Simulation summary

## Zn3CuS4 [P-43m], +3% strain applied along the [111] axis
DFT-PBEsol results
average DOS within approximately ±0.2 eV of the Fermi level: 0.572 states/eV per atom
E_strain: 4.826 meV per atom
uniaxial tensile stress (negative in compression): 2.873 GPa

## TlGaSTe [P3m1], biaxially strained by +2% in the (0001) plane
r2SCAN+D3(BJ) results
average DOS within approximately ±0.2 eV of the Fermi level: 0.067 states/eV per atom
E_strain: 4.935 meV per atom
⟨σ_∥⟩ (tension positive): 1.395 GPa

## TiAgAl3 [P3m1]
DFT-HSE06 results
average DOS within approximately ±0.2 eV of the Fermi level: 0.444 states/eV per atom

## WC-type RuB, pressure: 3 GPa
HSE12s results
average DOS within approximately ±0.2 eV of the Fermi level: 0.195 states/eV per atom
average v_F: 9.321 10⁵ m/s

## ScTiNi2 [P4/mmm]
r2SCAN+SOC results
average DOS within approximately ±0.2 eV of the Fermi level: 0.899 states/eV per atom

## cubic Laves phase LaNi2
DFT-r2SCAN results
average DOS within approximately ±0.2 eV of the Fermi level: 0.565 states/eV per atom

## C54-TiSi2
HSE12s results
average DOS within approximately ±0.2 eV of the Fermi level: 0.278 states/eV per atom

## V3FeAl2C2 [P3m1], biaxially strained by -2% in the (0001) plane
DFT-PBEsol results
average DOS within approximately ±0.2 eV of the Fermi level: 0.550 states/eV per atom
spin polarization ratio near the Fermi energy: -7.76 %
maximum local spin moment: 1.315 Bohr magnetons
E_strain: 10.84 meV per atom
⟨σ_∥⟩ (tension positive): -7.561 GPa

## PtPd2Au [P4/mmm], biaxially strained by +2% in the (001) plane
DFT-PBEsol results
average DOS within approximately ±0.2 eV of the Fermi level: 1.477 states/eV per atom
average v_F: 2.706 10⁵ m/s
⟨σ_∥⟩ (tension positive): 2.636 GPa

## NaVS2 [R3m], +1% uniaxial strain along [11-20]
DFT-PBEsol results
remark: not the ground state
average DOS within approximately ±0.2 eV of the Fermi level: 1.002 states/eV per atom
average v_F: 0.885 10⁵ m/s
spin polarization ratio near the Fermi energy: 98.03 %
maximum local spin moment: 1.807 Bohr magnetons
E_strain: -0.457 meV per atom
uniaxial tensile stress (negative in compression): -0.085 GPa

## In6Al2O [Fm-3m], on the lattice of Y6Al2O
DFT-PBEsol results
average DOS within approximately ±0.2 eV of the Fermi level: 0.486 states/eV per atom

## MgTiHgGa [Pmmm]
DFT (LDA) results
average DOS within approximately ±0.2 eV of the Fermi level: 0.446 states/eV per atom
average v_F: 4.361 10⁵ m/s

## Hf2Ir2Co2InGa [P-4m2], biaxially strained by +2% in the (001) plane
DFT (LDA) results
average DOS within approximately ±0.2 eV of the Fermi level: 0.614 states/eV per atom

## MnCo2PdNi4 [P-4m2]
DFT-PBEsol results
average DOS within approximately ±0.2 eV of the Fermi level: 1.405 states/eV per atom
spin polarization ratio near the Fermi energy: -40.73 %
maximum local spin moment: 2.965 Bohr magnetons
magnetocrystalline anisotropy energy E_MCA (positive favors an easy axis): -0.013 meV per atom
MAE per unit volume (positive for easy-axis anisotropy): -0.182 MJ/m³
μ_orb of the most magnetic element: 0.006 Bohr magnetons

## Nb4Al [Fmmm], uniaxially strained by +1.5% along [001], zero transverse strain
DFT-r2SCAN results
average DOS within approximately ±0.2 eV of the Fermi level: 0.920 states/eV per atom
E_strain: 2.382 meV per atom
uniaxial tensile stress (negative in compression): 3.638 GPa

## ScFe2AlO6 [P4/mmm]
DFT-r2SCAN results
average DOS within approximately ±0.2 eV of the Fermi level: 0.359 states/eV per atom
spin polarization ratio near the Fermi energy: -29.64 %
maximum local spin moment: 3.051 Bohr magnetons

## W3Pt [Pm-3n], cell parameters taken from Nb3Pt
r2SCAN-L results
average DOS within approximately ±0.2 eV of the Fermi level: 1.048 states/eV per atom

## Mn2CoSn [F-43m], pressure: 20 GPa
PBEsol+SOC results
remark: doubtful
average DOS within approximately ±0.2 eV of the Fermi level: 1.103 states/eV per atom
maximum local spin moment: 3.000 Bohr magnetons
maximum absolute site-resolved orbital moment m_orb: 0.052 Bohr magnetons

## Cd2TeCl2 [P-3m1]
DFT (LDA) results
average DOS within approximately ±0.2 eV of the Fermi level: 0.090 states/eV per atom
G_Hill: 18.06 GPa
Young's modulus E in the Hill approximation: 47.31 GPa
elastic tensor component C11: 76.85 GPa
elastic tensor component C12: 35.99 GPa
elastic tensor component C13: 30.35 GPa

## WCu3 [Fm-3m]
rSCAN results
average DOS within approximately ±0.2 eV of the Fermi level: 0.574 states/eV per atom
average v_F: 3.575 10⁵ m/s

## Sr2Pt3Ag4 [Fmmm]
HSE12 results
average DOS within approximately ±0.2 eV of the Fermi level: 0.236 states/eV per atom

## Al2Fe3Ge [R-3m]
DFT-r2SCAN results
remark: not the ground state
average DOS within approximately ±0.2 eV of the Fermi level: 0.389 states/eV per atom
spin polarization ratio near the Fermi energy: -16.98 %
maximum local spin moment: 1.994 Bohr magnetons

## Co2PtNi3 [P3m1], biaxially strained by -2.4% in the (0001) plane
TASK results
average DOS within approximately ±0.2 eV of the Fermi level: 0.999 states/eV per atom
spin polarization ratio near the Fermi energy: -75.14 %
maximum local spin moment: 1.998 Bohr magnetons

## VNbWRu3 [P4mm]
WC results
average DOS within approximately ±0.2 eV of the Fermi level: 0.960 states/eV per atom